Computed values

DFT (LDA) gives a neutral missing C atom (site 1 of 4) in Ge₇SiC₄ (space group P3m1) (36-atom supercell) a density of states within about 0.4 eV of the Fermi level of 0.162 states/eV per atom. DFT (r2SCAN) predicts that a neutral Mg antisite on the Ag site (site 3 of 3) in MgAg₃ (space group C2/m) (32-atom supercell) has a density of states within about 0.4 eV of the Fermi level of 0.263 states/eV per atom. DFT (r2SCAN) gives a Mg-for-Zn substitution in UNi₄Zn (space group F4̄3m) (on 1 of 4 sublattice sites) a density of states within about 0.4 eV of the Fermi level of 1.273 states/eV per atom. r2SCAN+SOC predicts that a neutral N vacancy (next to 4 Hf, 1 Nb and 1 V) in Hf2NbVN4 (space group Cm) (32-atom cell) has a density of states within about 0.4 eV of the Fermi level of 0.290 states/eV per atom. DFT (r2SCAN) gives Ta2NbTe4 (space group Pm) a density of states within about 0.4 eV of the Fermi level of 0.388 states/eV per atom and an energy of mixing from Nb3Te4 and Ta3Te4 in the P63/m structure of -1.713 meV/atom. SCAN+rVV10 gives a Cd-for-Au substitution in NiAu₄Cu₂ (space group I4/mmm) (6.25% Cd substitution) a density of states within about 0.4 eV of the Fermi level of 0.449 states/eV per atom. hybrid DFT (HSE06) gives a neutral Al antisite on the Cu site (next to 3 Ag, 6 Al, 2 Cu and 3 Ni) in NiAgCu₄Al₂ (space group R3m) (32-atom supercell) a density of states within about 0.4 eV of the Fermi level of 0.239 states/eV per atom. OFR2 gives La substituting for Ca in CaPd2Sb (space group Pnma) (1 in 8) a density of states within about 0.4 eV of the Fermi level of 0.331 states/eV per atom. DFT (LDA) predicts that a Sb-for-Nb substitution in NbW₂S₃Se₃ (space group P3m1) (on 1 of 4 sublattice sites) has a density of states within about 0.4 eV of the Fermi level of 0.184 states/eV per atom. DFT-PBEsol gives Zn substituting for Ni (site 1 of 2) in La4Ni3O8 (space group I4/mmm) (1 in 6) a density of states within about 0.4 eV of the Fermi level of 0.209 states/eV per atom, a spin polarisation near the Fermi level of -12.75 %, a net spin moment of the cell of 1.718 μB and a largest spin moment on one atom of 0.481 μB. hybrid DFT (HSE06) predicts that a neutral La interstitial in La3Pt2Zn4 (space group C2/m) (27-atom cell) has a density of states within about 0.4 eV of the Fermi level of 0.596 states/eV per atom. DFT-PBEsol gives Y₄Hf₂AsP₅ (space group C2/m) a density of states within about 0.4 eV of the Fermi level of 0.264 states/eV per atom and an energy of mixing from Y2HfP3 and Y2HfAs3 in the P-3m1 structure of -1.995 meV/atom. DFT-PBEsol gives a neutral missing Hf atom (next to 3 C and 3 N) in Hf₃ZrC₂N₂ (space group C2/m) (32-atom supercell) a density of states within about 0.4 eV of the Fermi level of 0.184 states/eV per atom. OFR2 predicts that Cr substituting for Ni in B2 NiAl (space group Pm-3m) (12.5% Cr) has a density of states within about 0.4 eV of the Fermi level of 0.429 states/eV per atom, a spin polarisation near the Fermi level of -9.68 %, a net spin moment of the cell of 1.102 μB and a largest spin moment on one atom of 1.180 μB. DFT (LDA) gives a neutral In antisite on the Y site (next to 2 In and 4 Se) in Y₅InSe₄ (space group I4/m) (30-atom supercell) a density of states within about 0.4 eV of the Fermi level of 0.381 states/eV per atom. DFT (r2SCAN) predicts that a Sn-for-Si substitution (site 1 of 3) in PtNi₂Si₃ (space group R3m) (on 1 of 12 sublattice sites) has a density of states within about 0.4 eV of the Fermi level of 0.384 states/eV per atom.